Calculated properties

Sn5SSe3Te (space group R3m), -1.5% uniaxial strain along [0001]
functional: DFT-PBEsol
remark: without LO-TO splitting
ω_max(Γ): 200 cm^-1

half-Heusler VNiSb, at 2.5 GPa
functional: hybrid DFT (HSE06)
remark: doubtful: the result may have an error that comes from the set-up or the analysis; without LO-TO splitting
ω_max(Γ): 213 cm^-1